First-principles data

When KMnAs₃O₉ (P6̄c2, hexagonal) is calculated with PBE+U, the lattice parameter a is 7.114 Å and the c is 10.60 Å.
When a two-dimensional structure of ordered In₀.₅Ga₀.₅S (at the lattice parameters of InGaSe₂) is calculated with PW91, the ionization potential (IP) is 6.13 eV.
We ran PBEsol on Pb₂CeWS₆ (P4/mmm, tetragonal) (remark: doubtful) and found that its average DOS within approximately ±0.2 eV of the Fermi level is 0.730 states/eV per atom and its highest spin moment of any atom is 0.382 Bohr magnetons.
When C₅Si₇ (Cm, monoclinic) is calculated with PET-OMat-S (machine-learned potential), the arithmetic mean of the Voigt and Reuss shear moduli is 49.07 GPa, the E_Hill is 127.6 GPa, the ν (Hill average) is 0.300, the longitudinal acoustic velocity (polycrystalline average) is 7.843 km/s, the speed of sound (shear waves, polycrystal) is 4.190 km/s and the θD from the mean sound velocity is 597.1 K.